First-principles data

crystal & case & theory & remark & anharmonic vibrational frequency in the Morse approximation [cm-1] \\
\hline
a-SiO$_2$ with 4.1 surface OH sites per nm² & band of the O-H stretch of hydrogen-bonded OH bonded to Si (the 3rd highest in wavenumber of 3 such; one mode per cell) at the reacting site before the step O-H* + (O)2Hf(NEtMe)2* → (O)3Hf(NEtMe)* + HNEtMe (earlier: Hf(NEtMe)4 binds at O-H and loses NEtMe as HNEtMe, then the grafted group loses NEtMe as HNEtMe to another O-H), 1.5 nm² cell & r2SCAN+rVV10 & such values missed their lab check in r2SCAN+rVV10; one small patch, and a learned potential made the glass; rough for a hydrogen-bonded group & 3178 \\